First-principles data

Compound & Symmetry & Case & Method & Remark & Result \\
\hline
neutral Mn atom interacting with a neutral Rb atom in vacuum & - & lowest state found, impact parameter b = 0, vs. E$_{cm}$ & scalar-relativistic MP2 & not checked against measurements; less sure, as one determinant describes the pair poorly & distance of closest approach (at 3 eV) 2.155 Å; distance of closest approach (at 10 eV) 1.616 Å \\
V2N & P-31m & interstitial H, under 1 bar of H2, if no compound forms & r²SCAN+rVV10 on rescaled r²SCAN geometries & not checked against measurements & log10 of the solubility in H atoms per host atom (100 °C) -2.3; log10 of the solubility in H atoms per host atom (400 °C) -3.1; log10 of the solubility in H atoms per host atom (800 °C) -3.4 \\